Crystal  Space group  Method  Depth of the other spin channel's band edge below the valence band maximum [eV]  Spin splitting between the conduction band edges [eV]
Ra2NiNpO6  Fm-3m  r2SCAN+U  0.36  0.48
monoclinic C<sub>6</sub>H<sub>6</sub>BrCuNO<sub>4</sub>  #14  r2SCAN+rVV10  0.20  1.02
monoclinic Mg<sub>3</sub>MnO<sub>2</sub>(BO<sub>3</sub>)<sub>2</sub>  #12  r2SCAN+U  0.12  0.75
Na2UMoO6  P21/c  r2SCAN+U  2.03  0.33
triclinic NiPdF<sub>5</sub>  #2  r2SCAN+U  0.13  0.16
orthorhombic Ce<sub>2</sub>HfSe<sub>5</sub>  #62  r²SCAN  0.37  0.27
monoclinic Cl4 H1 V1  C2/c, No. 15  r2SCAN+U+rVV10  0.98  1.23
rhombohedral Na<sub>3</sub>Y<sub>3</sub>NpTe<sub>8</sub>  #166  r2SCAN+rVV10  0.18  0.91
CrP4O11  P-1  r2SCAN+U  3.87  0.36
BaHgNpBr6  P312  r2SCAN+rVV10  0.09  0.68
monoclinic KBeVTe<sub>3</sub>  #11  r2SCAN+rVV10  0.24  0.98
monoclinic C<sub>10</sub>H<sub>12</sub>MnN<sub>2</sub>O<sub>8</sub>S<sub>2</sub>  #14  r2SCAN+rVV10  2.26  0.12
triclinic Ag<sub>3</sub>Mg(AsO<sub>4</sub>)<sub>2</sub>  #1  r²SCAN  0.03  1.42
orthorhombic Ce<sub>4</sub>O<sub>3</sub>Cl<sub>4</sub>  #25  r2SCAN+U  0.05  0.28
trigonal LiCaVF<sub>6</sub>  #149  r2SCAN+U  3.53  1.23
monoclinic MgVF<sub>6</sub>  #5  r2SCAN+U  2.62  0.75